Simulation summary

We ran MS-PBEl on a sheet of Sc2O2ClBr and found that its calculated largest gap near EF is 3.924 eV and its calculated energy gap between occupied and unoccupied states is 3.924 eV.

When the (0 0 1) face of Pb₃SeTe₂ (P4/nmm) (thickness t = 18.8 Å) is calculated with SCAN+rVV10, the E_vac − E_CBM is 3.80 eV.

We ran DFT (PBEsol) on a (101̄0)-oriented film of MgCd₂S₃ (≈10-Å-thick layer, film plane {211} in the underlying cubic frame, outermost Cd exchanged for Mn) and found that its ⟨dNN⟩ is 2.425 Å, its thickness excluding van der Waals radii is 8.541 Å and its separation between a replacement atom and the closest atom in the rest of the thin film is 2.253 Å.

When the (001) surface of CoPt (P4/nmm) (14.4 Å film) is calculated with r2SCAN meta-GGA, the total magnetic moment per atom is 1.16 μ_B/atom.

We ran DFT-LDA on the (11-20) surface of FeCo4Ni2 (R3m) (6.1 Å film) and found that its density of states within about 0.2 eV of the Fermi energy is 1.320 states/eV per atom, its degree of spin polarisation around EF is -68.69 % and its maximum local spin moment is 3.001 Bohr magnetons.

When the (100) surface of Sn4PSe3 (I4/mmm) (11.6 Å film) is calculated with DFT (PBEsol), the density of states within about 0.2 eV of the Fermi energy is 0.372 states/eV per atom.

We ran DFT-LDA on a Bi substitutional on Ge in YGeS (I4/mmm) (1 of 10 replaced) (remark: doubtful: it includes the strain energy of another functional's geometry) and found that its substitution energy E_sub is -0.01 eV.

When the (1 0 0) face of TaNbWSi₆ (Fmm2) (thickness t = 9.2 Å) is calculated with DFT (PBEsol), the density of states within about 0.2 eV of the Fermi energy is 0.412 states/eV per atom.

We ran r2SCAN+rVV10 on LaRh2Pt3 (Cmmm) and found that its calculated bandgap energy is 0.00 eV.

We ran r2SCAN meta-GGA on the (1 0 1) face of CaNi₄Sn₂ (I4/mcm) (thickness t = 10.9 Å) and found that its density of states within about 0.2 eV of the Fermi energy is 0.664 states/eV per atom.

When ScNi₅Ga₇ (Imm2) is calculated with SevenNet-0 (machine-learned potential), the GH is 31.44 GPa, the VRH Young's modulus is 87.05 GPa and the VRH Poisson's ratio is 0.384.

We ran r2SCAN meta-GGA on Zr3MoVRuSi3 (Pm) and found that its total magnetic moment per atom is 0.30 μ_B/atom.

We ran DFT (PBEsol) on BaCdOPo (P6₃mc) (remark: doubtful) and found that its average ε∞ is 8.585 and its long-wavelength index of refraction (isotropic average) is 2.930.

When the (11-20) surface of CuCoS2 (R-3m) (14.9 Å film) is calculated with r2SCAN meta-GGA, the γ_surf is 0.83 J m-2.

We ran v2-sregTM on a neutral vacancy on the W sublattice (site 2 of 2) in Ta₂W₃C₅ (Amm2) (supercell size: 30 atoms) and found that its density of states within about 0.4 eV of the Fermi energy is 0.434 states/eV per atom.

When GaAl2As2Sb (Imm2) is calculated with HSE06 hybrid DFT, the calculated largest gap near EF is 1.775 eV and the calculated energy gap between occupied and unoccupied states is 1.775 eV.